Calculated properties

We ran rVV10 on orthorhombic C₈O₄S₂ (Pnnm) (lattice fixed to that of C₈O₄Se₂) and found that its hole effective mass mh* harmonically averaged over directions is 1.456 mₑ.
When Ba2GaNbO6 (P4/mmm) is calculated with GW (G0W0 from PBEsol), the calculated band gap Eg is 2.32 eV.